Crystal, Space group, Case, Functional, Remark, Result
Cs4In2SeCl9, #139, middle pair, r2SCAN, -, cell spin magnetic moment 2 μ_B; highest spin magnetic moment among all atomic sites 0.596 μ_B; pair binding energy (negative = bound) -0.162 eV
KLuO2(11-20) slab, #166, 10.1 Å film, HSE06, -, mean nearest-neighbour distance 2.287 Å; film thickness t from the outermost nuclear positions 9.063 Å; min. internuclear distance 2.078 Å
Zr4ZnGa, #97, "neutral native Zr interstitial, 24-atom cell", LDA, -, D(E) averaged from about 0.4 eV below to about 0.4 eV above E_F 0.885 states/eV per atom
CdSnSiO5, #15, "neutral Cd-site vacancy, 48-atom cell, from the pure elements", HSE06, -, formation energy E_f 6.0 eV
CaMgYZn, #99, -, PET-OMAD-S (machine-learned potential), -, Voigt–Reuss–Hill shear modulus 22.01 GPa; E_VRH 55.40 GPa; second-order elastic constant C11 57.25 GPa; second-order elastic constant C12 28.68 GPa; second-order elastic constant C13 31.26 GPa; second-order elastic constant C33 48.08 GPa
Ga2SSe2(010) slab, #8, 5.6 Å film, HSE06, -, surface energy σ 0.4 J/m²
YTaCo4B4, #123, "neutral Ta-site vacancy, 40-atom cell, from the pure elements", r2SCAN+rVV10, doubtful: it includes the strain energy of another functional's geometry, formation energy E_f 4.1 eV
Mo2CoNi, #123, -, r2SCAN+rVV10, -, D(E) averaged from about 0.4 eV below to about 0.4 eV above E_F 0.729 states/eV per atom; spin polarization around the Fermi energy 15.70 %; highest spin magnetic moment among all atomic sites 1.216 μ_B
Cd2ZnS2Te, Cm, "(010) surface, 4.1 Å film", BEEF-vdW, doubtful: it includes the strain energy of another functional's geometry, surface energy σ 0.2 J/m²
ZrAuZn4, #191, "neutral Zn antisite on the Zr site, 36-atom cell", PBEsol, -, D(E) averaged from about 0.4 eV below to about 0.4 eV above E_F 0.350 states/eV per atom
MgMn2O8, #164, "two-dimensional structure, 1 layer", r2SCAN+D3(BJ), -, mean nearest-neighbour distance 1.627 Å; vertical distance between the top and bottom atoms 6.563 Å; a 5.505 Å
Zr3Se, #82, -, PET-OMat-S (machine-learned potential), -, Voigt–Reuss–Hill shear modulus 51.14 GPa; E_VRH 132.5 GPa; second-order elastic constant C11 171.8 GPa; second-order elastic constant C12 82.29 GPa; second-order elastic constant C13 68.99 GPa; second-order elastic constant C33 187.3 GPa
Au2Cu2Sn, #127, -, SOGGA, -, D(E) averaged from about 0.4 eV below to about 0.4 eV above E_F 0.271 states/eV per atom
Cu4Hg2SnGeS8, #38, -, PBEsol, -, formation energy referenced to the I-42m phases of Cu2HgSnS4 and Cu2HgGeS4 4.489 meV/atom
Nb5Cr4Fe, #123, -, r2SCAN, -, volume per atom 15 Å³/atom
Ti3Sn, #221, "Na substitutional on Sn, 1 in 8", optB88-vdW, doubtful: it includes the strain energy of another functional's geometry, energy of substitution 3.2 eV